Simulation summary

Hf6Tl4B3 (space group P-3m1) by r2SCAN → modulus of elasticity in shear 63 GPa, modulus of elasticity in tension 156 GPa